Computed values

Ir(Me-amd)(CO)2* → Ir(CH3NC(CH3)NCH2)(CO)2* + H* on Ir(111) with 23.6 B nm⁻² preadsorbed, 1.61 nm² cell, Me-amd: N,N'-dimethylacetamidinate; rev-vdW-DF2 (remark: this method missed its lab check on clean surfaces' barriers; the surface itself rearranges; the layer rearranges into a higher form than its reference, and a lower one may exist; the search may have missed a lower arrangement of the layer; the barrier may be too low, as DFT didn't follow the whole path; the clean surface's cell may differ in width); ΔEa,app (covered − clean), with gas-phase reference states: 0.57 eV
splitting of surface-bound NH3 into surface-bound NH2 and H on the rhodium (211) surface already carrying 1.7 cyclopentadienyl ligands per square nanometer, slab area 1.78 × 10⁻¹⁴ cm² per cell; optB88-vdW//rev-vdW-DF2 (remark: the same calculation in rev-vdW-DF2 missed its lab check on clean surfaces' barriers; the search may have missed a lower arrangement of the layer; the clean surface's cell may differ in width); ΔEa,app (covered − clean), with gas-phase reference states: 0.16 eV
the reaction CH3OH* → CH3* + OH* on Mo(321) precovered with 1.2 C6H6 per nm², 1.67 nm² cell; RPBE//rev-vdW-DF2 (remark: the clean surface's cell may differ in width); ΔEa,app (covered − clean), with gas-phase reference states: 0.12 eV
splitting of surface-bound CH3CH(CH3)OH into surface-bound CH3CH(CH2)OH and H on the ruthenium (0001) surface already carrying 1.9 cyclopentadienyl ligands per square nanometer, slab area 1.59 × 10⁻¹⁴ cm² per cell; RPBE//rev-vdW-DF2 (remark: the clean surface's cell may differ in width); ΔEa,app (covered − clean), with gas-phase reference states: 0.50 eV
the reaction H2* + I* → HI* + H* on Al/Sc-terminated Al3Sc(111) precovered with 6.0 I per nm², 1.16 nm² cell; rev-vdW-DF2 (remark: this method missed its lab check on clean surfaces' barriers; the barrier may be too high, as the path starts above the reactants' lowest state; it binds differently on the clean surface); ΔEa,app (covered − clean), with gas-phase reference states: 0.52 eV
H loss from W(CH3)6* to give W(CH2)(CH3)5* and H* on the Si-terminated (112) facet of tetragonal-phase WSi2 already covered by 7.2 H adatoms per nm², slab area 1.24 × 10⁻¹⁴ cm² per cell; optB88-vdW//rev-vdW-DF2 (remark: the same calculation in rev-vdW-DF2 missed its lab check on clean surfaces' barriers; only an estimate, as no saddle converged; the clean surface's value is doubtful); ΔEa,app (covered − clean), with gas-phase reference states: 0.01 eV
reaction Ti(CH3CH(CH3)O)4* → Ti(CH3CH(CH3)O)3(CH3C(CH3)O)* + H* on Si-terminated C54-TiSi2(111) precovered with 7.7 Cl per nm², slab area 1.82 × 10⁻¹⁴ cm² per cell; r²SCAN+rVV10//rev-vdW-DF2 (remark: the same calculation in rev-vdW-DF2 missed its lab check on clean surfaces' barriers; the surface itself rearranges; the layer rearranges into a higher form than its reference, and a lower one may exist; may include a further rebuilding of the surface; it binds differently on the clean surface); ΔEa,app (covered − clean), with gas-phase reference states: 1.51 eV
reaction Ni(iPr-amd)2* → Ni(iPr-amd)* + iPr-amd* on Al/Ni-terminated NiAl(110) precovered with 1.8 CH3CH(CH2)CH3 per nm², 1.64 nm² cell, iPr-amd: N,N'-diisopropylacetamidinate; r²SCAN+rVV10//rev-vdW-DF2 (remark: the same calculation in rev-vdW-DF2 missed its lab check on clean surfaces' barriers; the barrier may be far too high, as the path may not begin at the reactant's lowest pose; the surface itself rearranges; the layer rearranges into a higher form than its reference, and a lower one may exist; the clean surface was searched harder than the layer; it binds differently on the clean surface); ΔEa,app (covered − clean), with gas-phase reference states: 1.92 eV
RuH2(PF3)4* + H* → RuH(PF3)4* + H2* on Al-terminated RuAl(100) with a H precoverage of 13.6 per nm², slab area 1.61 × 10⁻¹⁴ cm² per cell; rev-vdW-DF2 (remark: this method missed its lab check on clean surfaces' barriers; the clean surface's value is doubtful; the clean surface's cell may differ in width); ΔEa,app (covered − clean), with gas-phase reference states: -0.62 eV
surface reaction Al(CH3)3(ads) → Al(CH3)2(ads) + CH3(ads) on Al/Rh-terminated RhAl(110) with preadsorbed Rh at a coverage of 15.8 nm⁻², slab area 1.01 × 10⁻¹⁴ cm² per cell; RPBE//rev-vdW-DF2 (remark: only an estimate, as no saddle converged; the clean surface's value is doubtful; further bonds break past the saddle); ΔEa,app (covered − clean), with gas-phase reference states: -0.80 eV
elementary step SiH3CH3* → SiH2CH3* + H* on the Si termination of Mo3Si(110) at 8.9 nm⁻² Cl precoverage, slab area 1.35 × 10⁻¹⁴ cm² per cell; r²SCAN+rVV10//rev-vdW-DF2 (remark: the same calculation in rev-vdW-DF2 missed its lab check on clean surfaces' barriers; the layer rearranges into a higher form than its reference, and a lower one may exist; only an estimate, as no saddle converged; it binds differently on the clean surface); ΔEa,app (covered − clean), with gas-phase reference states: 1.99 eV
reaction SiH3CH3* → CH3* + SiH3* on Si-terminated CoSi2(111) precovered with 1.3 iPr-amd per nm², 1.49 nm² cell, iPr-amd: N,N'-diisopropylacetamidinate; rev-vdW-DF2 (remark: this method missed its lab check on clean surfaces' barriers; the clean surface's cell may differ in width; it binds differently on the clean surface); ΔEa,app (covered − clean), with gas-phase reference states: 0.08 eV
Si3H8* → SiH3SiH2* + SiH3* on Si-terminated TaSi2(10-12) with 11.8 preadsorbed Si atoms/nm², slab area 1.53 × 10⁻¹⁴ cm² per cell; RPBE//rev-vdW-DF2 (remark: it binds differently on the clean surface; the clean surface's value is doubtful); ΔEa,app (covered − clean), with gas-phase reference states: 1.53 eV
transfer of one chlorine atom from SiH2Cl2* to the surface, leaving SiH2Cl*, on Co/Si-terminated CoSi(100) with Si preadsorbed at an areal density of 13.7 nm⁻², slab area 1.17 × 10⁻¹⁴ cm² per cell; optB88-vdW//rev-vdW-DF2 (remark: the same calculation in rev-vdW-DF2 missed its lab check on clean surfaces' barriers; it binds differently on the clean surface); ΔEa,app (covered − clean), with gas-phase reference states: 1.37 eV
reaction H2* → 2 H* on Al-terminated Al3Ti(110) precovered with 3.6 N(CH3)2 per nm², slab area 1.4 × 10⁻¹⁴ cm² per cell; RPBE//rev-vdW-DF2 (remark: DFT didn't follow the whole path; the clean surface's value is doubtful); ΔEa,app (covered − clean), with gas-phase reference states: 0.12 eV
the reaction SiH4* → SiH3* + H* on Si-terminated PtSi(011) (axes b < a < c) precovered with 5.7 F per nm², 1.58 nm² cell; optB88-vdW//rev-vdW-DF2 (remark: the same calculation in rev-vdW-DF2 missed its lab check on clean surfaces' barriers; the layer has a lower arrangement that the search missed; the surface itself rearranges; counts from the reactant's rearranged layer; it binds differently on the clean surface); ΔEa,app (covered − clean), with gas-phase reference states: 0.07 eV
the reaction Nb(CH3)3Cl2* → Nb(CH2)(CH3)2Cl2* + H* on Si-terminated NbSi2(10-12) precovered with 7.8 Cl per nm², 1.53 nm² cell; optB88-vdW//rev-vdW-DF2 (remark: the same calculation in rev-vdW-DF2 missed its lab check on clean surfaces' barriers; the layer has a lower arrangement that the search missed; the surface itself rearranges; the layer rearranges into a higher form than its reference, and a lower one may exist; it binds differently on the clean surface); ΔEa,app (covered − clean), with gas-phase reference states: 2.44 eV
the reaction Al(C2H5)3* → Al(C2H5)2* + C2H5* on Al-terminated Al3Ta(110) precovered with 17.2 Al per nm², 1.4 nm² cell; optB88-vdW//rev-vdW-DF2 (remark: the same calculation in rev-vdW-DF2 missed its lab check on clean surfaces' barriers; the surface itself rearranges; the clean surface's value is doubtful); ΔEa,app (covered − clean), with gas-phase reference states: 0.43 eV
reaction H2* + Cl* → HCl* + H* on Ni/Si-terminated NiSi(111) precovered with 6.9 Cl per nm², slab area 1.16 × 10⁻¹⁴ cm² per cell; rev-vdW-DF2 (remark: this method missed its lab check on clean surfaces' barriers); ΔEa,app (covered − clean), with gas-phase reference states: 0.55 eV